Computed values

[r2SCAN] Y2WCoSi2C in #8: real part ε1 of the complex permittivity for 633 nm light = 7.0, imaginary part of the dielectric function at 633 nm = 18